Computed values

Nb3Si (I-4), interstitial Cd by r²SCAN → V(host + one Cd atom) − V(host) 24.5 Å3, net cell magnetic moment change ΔM for one added Cd atom 0.00 μB
Ca3Pd4Bi8 intermetallic (Pbam, no. 55), Cd interstitial (Cd_i) by r2SCAN+rVV10 (remark: with one Pd atom pushed out of its site) → V(host + one Cd atom) − V(host) 31.7 Å3